Simulation summary

When the gas-phase reaction AlMe2F → AlMe2 + F is calculated with CCSD(T)//PBE0-D3(BJ) (remark: not checked against measurements), the BDE at 298 K is 672.9 kJ mol⁻¹.

When the gas-phase reaction BH3(NCMe) → BH3 + MeCN (NCMe: acetonitrile) is calculated with PBE0-D3(BJ) (remark: this method missed its lab check), the BDE at 298 K is 108.4 kJ mol⁻¹ and the reaction entropy at a temperature of 298 K and a pressure of 1 bar is 134 J/(mol K).

When the gas-phase reaction InMe2(OSiH3) → InMe2 + OSiH3 is calculated with PBE0-D3(BJ) (remark: not checked against measurements), the BDE at 298 K is 400.1 kJ mol⁻¹ and the reaction entropy at a temperature of 298 K and a pressure of 1 bar is 155 J/(mol K).

When the gas-phase reaction AlCl2(OCH2CF3) → AlCl2 + OCH2CF3 is calculated with r2SCAN-D4//PBE0-D3(BJ) (remark: not checked against measurements), the BDE at 298 K is 463.2 kJ mol⁻¹.

We ran ωB97M(2)//PBE0-D3(BJ) on the gas-phase reaction Ru(PhEt)(chd) → Ru(PhEt) + chd (PhEt: ethylbenzene, chd: 1,3-cyclohexadiene) (remark: not checked against measurements; far from the other functionals) and found that its BDE at 298 K is 403.9 kJ mol⁻¹.

When the gas-phase reaction Mg(acac)2(CO) → Mg(acac)2 + CO (acac: acetylacetonato) is calculated with CCSD(T)//PBE0-D3(BJ) (remark: not checked against measurements; a ligand is only loosely held), the BDE at 298 K is 8.8 kJ mol⁻¹.

We ran PBE0-D3(BJ) on the gas-phase reaction BiH2(NEtMe) → BiH2 + NEtMe (remark: not checked against measurements) and found that its BDE at 298 K is 154.8 kJ mol⁻¹ and its reaction entropy at a temperature of 298 K and a pressure of 1 bar is 175 J/(mol K).

We ran PBE0-D3(BJ) on the gas-phase reaction GaCl2(NHMe) → GaCl2 + NHMe (remark: not checked against measurements) and found that its BDE at 298 K is 318.0 kJ mol⁻¹ and its reaction entropy at a temperature of 298 K and a pressure of 1 bar is 173 J/(mol K).

When the gas-phase reaction SiF3(OiPr) → SiF2(OiPr) + F is calculated with ωB97M-V//PBE0-D3(BJ), the BDE at 298 K is 685.0 kJ mol⁻¹, the Gibbs free energy of reaction at 298 K and 1 bar is 641 kJ mol⁻¹, the Gibbs free energy of reaction at 500 K and 1 bar is 610 kJ mol⁻¹ and the Gibbs free energy of reaction at 700 K and 1 bar is 580 kJ mol⁻¹.

We ran PBE0-D3(BJ) on the gas-phase reaction Ru(iPr-fmd)2 → Ru(iPr-fmd) + iPr-fmd (iPr-fmd: N,N'-diisopropylformamidinato) (remark: not checked against measurements; a ground state's spin is unsure) and found that its BDE at 298 K is 425.2 kJ mol⁻¹ and its reaction entropy at a temperature of 298 K and a pressure of 1 bar is 244 J/(mol K).

When the gas-phase reaction Sr(thd)2 → Sr(thd) + thd (thd: 2,2,6,6-tetramethyl-3,5-heptanedionato) is calculated with ωB97M(2)//PBE0-D3(BJ) (remark: not checked against measurements), the BDE at 298 K is 491.4 kJ mol⁻¹.

We ran ωB97M(2)//PBE0-D3(BJ) on the gas-phase reaction Ti(SiH3)(NMe2)3 → Ti(SiH3)(NMe2)2 + NMe2 (remark: not checked against measurements) and found that its BDE at 298 K is 372.0 kJ mol⁻¹.

When the gas-phase reaction IrCp(CO)(PH3) → IrCp(CO) + PH3 is calculated with ωB97M(2)//PBE0-D3(BJ) (remark: not checked against measurements; a ground state's spin is unsure), the BDE at 298 K is 262.2 kJ mol⁻¹.

When the gas-phase reaction Sb(NEtMe)3 → Sb(NEtMe)2 + NEtMe is calculated with ωB97M(2)//PBE0-D3(BJ) (remark: not checked against measurements), the BDE at 298 K is 239.1 kJ mol⁻¹.

We ran r2SCAN-D4//PBE0-D3(BJ) on the gas-phase reaction Ge(NMe2)2(OiPr)2 → Ge(NMe2)(OiPr)2 + NMe2 (remark: not checked against measurements) and found that its BDE at 298 K is 270.6 kJ mol⁻¹.

We ran PBE0-D3(BJ) on the gas-phase reaction AlMeCl2(NH3) → AlMeCl2 + NH3 (remark: this method missed its lab check) and found that its BDE at 298 K is 134.4 kJ mol⁻¹ and its reaction entropy at a temperature of 298 K and a pressure of 1 bar is 138 J/(mol K).

We ran PBE0-D3(BJ) on the gas-phase reaction Ru(CO)4(SMe2) → Ru(CO)4 + Me2S (remark: this method missed its lab check) and found that its BDE at 298 K is 115.2 kJ mol⁻¹ and its reaction entropy at a temperature of 298 K and a pressure of 1 bar is 171 J/(mol K).

We ran ωB97M-V//PBE0-D3(BJ) on the gas-phase reaction LuBr3 → LuBr2 + Br (remark: not checked against measurements) and found that its BDE at 298 K is 437.1 kJ mol⁻¹, its Gibbs free energy of reaction at 298 K and 1 bar is 396 kJ mol⁻¹, its Gibbs free energy of reaction at 500 K and 1 bar is 366 kJ mol⁻¹ and its Gibbs free energy of reaction at 700 K and 1 bar is 336 kJ mol⁻¹.

We ran r2SCAN-D4//PBE0-D3(BJ) on the gas-phase reaction Hf(NMe2)3(OPh) → Hf(NMe2)3 + OPh (remark: not checked against measurements) and found that its BDE at 298 K is 424.5 kJ mol⁻¹.

We ran ωB97M-V//PBE0-D3(BJ) on the gas-phase reaction Ru(iPr-amd)2(CO)2 → Ru(iPr-amd)(CO)2 + iPr-amd (iPr-amd: N,N'-diisopropylacetamidinato) (remark: not checked against measurements) and found that its BDE at 298 K is 319.8 kJ mol⁻¹, its Gibbs free energy of reaction at 298 K and 1 bar is 242 kJ mol⁻¹, its Gibbs free energy of reaction at 500 K and 1 bar is 188 kJ mol⁻¹ and its Gibbs free energy of reaction at 700 K and 1 bar is 135 kJ mol⁻¹.

We ran r2SCAN-D4//PBE0-D3(BJ) on the gas-phase reaction Ga(dmae) → Ga + dmae (dmae: 2-dimethylaminoethoxo) (remark: not checked against measurements) and found that its BDE at 298 K is 399.7 kJ mol⁻¹.

When the gas-phase reaction Ti(NMe2)3(OSiH3) → Ti(NMe2)2(OSiH3) + NMe2 is calculated with ωB97M(2)//PBE0-D3(BJ) (remark: not checked against measurements), the BDE at 298 K is 336.9 kJ mol⁻¹.

When the gas-phase reaction LaCl3(AsH3) → LaCl3 + AsH3 is calculated with PBE0-D3(BJ) (remark: not checked against measurements), the BDE at 298 K is 56.2 kJ mol⁻¹ and the reaction entropy at a temperature of 298 K and a pressure of 1 bar is 135 J/(mol K).

When the gas-phase reaction GeMe3(OSiMe3) → GeMe3 + OSiMe3 is calculated with r2SCAN-D4//PBE0-D3(BJ) (remark: not checked against measurements), the BDE at 298 K is 439.6 kJ mol⁻¹.